YInAlN₃ in No. 164, P3̄m1 ordered phase, 0% dissimilar pairs by DFT (PBEsol) (remark: doubtful: it includes the strain energy of another functional's geometry) → energy difference ΔE with respect to the P3m1 ordered configuration -5.277 meV atom⁻¹
PtPd2NiSi4 in Pm, +2% uniaxial strain along [100] by MACE-MPA-0 (machine-learned potential) → V/N 14 Å³/atom